DFT results

We ran DD-PBE0 on r2SCAN geometries on an excess Li atom in non-crystalline MgSiO₃ (charge +1, mean over cells) (remark: not checked against measurements; a learned potential made the glass) and found that its effective migration barrier over 10 Å, measured from the lowest site is 1.51 eV.